Computed values

Crystal  Symmetry  Theory  Net magnetic moment [μB/atom]
LaSc₁₁Al₁₂N₂₄  Pm  HSE06  0.00